- Ca2NH (R-3m, no. 166): DFT (PBEsol) calculated direct band gap 1.957 eV
- BaO (Fm-3m), on the lattice of SrO: B3LYP calculated direct band gap 2.743 eV; vs experiment: unstrained BaO (NaCl type, Fm-3m): smallest direct gap = 3.98 eV (single crystal, 2 K, direct gap at X point)
- CaCAs2 (R-3m, no. 166): HSE06@PBE calculated direct band gap 1.359 eV
- GeC (R-3m, no. 166), [1-100] axis strained uniaxially by +3%: DFT-LDA calculated direct band gap 1.311 eV